YNi2Ga5 in Immm by GGA-PBEsol => total magnetic moment per atom 0.00 μB/atom
BiSb3S6 in P21/m, donors: 5, acceptors: 5, bias: 0.3 by Kwant, on bands from HSE06 with spin-orbit coupling (remark: or less) => tunnel diode peak current density JP -6 log₁₀ of A/cm²
Sc2InO in Cmcm by phonons alone in r²SCAN, at 300 K => r2SCAN electron mean free path at room temperature, including any spin-orbit correction 6.0 nm, intrinsic (phonon-limited) resistivity ρ at room temperature 45.81 μΩ-cm
Au2O3 in Fdd2 by r²SCAN => theoretical density 11.08 g/cm^3, signed distance to the hull of all other phases (positive above) -46 meV per atom, crystal binding energy relative to isolated atoms 3.22 eV/atom [experimental value: density = 10.61 g/cm³]